formula  symmetry  system  theory  remark  computed absorber energy bandgap (E_g) in the photodiode [eV]
YInO3  Ibca, no. 73  wavelength: 193, thickness: 2000, diameter: 50, bias: 3, gap: HSE06, bands: semilocal  HSE06, with r2SCAN's spin-orbit correction  -  3.62
K3Ag(SCN)4  P2_1/c, no. 14  -  HSE06, with r2SCAN's spin-orbit correction  -  4.82
Cs2SbBr5  I4mm, no. 107  -  HSE06, with r2SCAN's spin-orbit correction  -  3.24
LiTbS2  R-3m  -  HSE06, without spin-orbit coupling  4f levels left out  2.80
Sr2ZnSi2O7  P-42_1m, no. 113  -  HSE06, with r2SCAN's spin-orbit correction  -  5.81
CaTeO3  P2_1, no. 4  -  HSE06, with r2SCAN's spin-orbit correction  -  4.41
Cd2ZnS3  Imm2, no. 44  -  HSE06, with r2SCAN's spin-orbit correction  -  2.40
As2S2O9  P2_1/c, no. 14  -  HSE06, with r2SCAN's spin-orbit correction  -  5.92
Pb2MgUO6  P2_1/c, no. 14  -  HSE06, with r2SCAN's spin-orbit correction  -  2.59
BaZn2O3  Cmc2_1, no. 36  wavelength: 193, thickness: 2000, diameter: 80, bias: 5, gap: HSE06, bands: semilocal  HSE06, with r2SCAN's spin-orbit correction  -  3.53
GeO2  Fdd2, no. 43  -  HSE06, with r2SCAN's spin-orbit correction  -  5.35
orthorhombic InS  -  wavelength: 405, thickness: 500, diameter: 20, bias: 1.2, gap: G0W0, bands: semilocal  G₀W₀@r2SCAN, with r2SCAN's spin-orbit correction  -  1.96
InAlSeS2  Cmc2_1, no. 36  -  HSE06, with r2SCAN's spin-orbit correction  -  2.58
MgAl6O10  Cm, no. 8  -  HSE06, without spin-orbit coupling  -  5.53
BaSi4O9  P321  -  HSE06, with r2SCAN's spin-orbit correction  -  6.46
PdTeCl2  P-1, no. 2  -  HSE06, with r2SCAN's spin-orbit correction  -  1.73
Ag2MgGeTe4  I-42m, no. 121  -  HSE06, with r2SCAN's spin-orbit correction  -  0.62
Li2ZrO3  C2/m, no. 12  -  HSE06, with r2SCAN's spin-orbit correction  -  5.78
LaPtBr  P2_13, no. 198  wavelength: 530, thickness: 600, diameter: 10, bias: 0.5, gap: HSE06, bands: semilocal  HSE06, with r2SCAN's spin-orbit correction  -  2.54
Sr4CaO5  I4/m  -  HSE06, with r2SCAN's spin-orbit correction  -  4.87
Y3Si5ON9  Pbcm, no. 57  wavelength: 248, thickness: 2000, diameter: 50, bias: 3, gap: HSE06, bands: semilocal  HSE06, with r2SCAN's spin-orbit correction  -  3.82
Ce3GeO8  I-42m, no. 121  -  HSE06, with r2SCAN's spin-orbit correction  -  3.25
BiZrO4  P-1, no. 2  -  HSE06, with r2SCAN's spin-orbit correction  -  2.51
CsScW2O8  P-3m1  -  HSE06, with r2SCAN's spin-orbit correction  -  5.73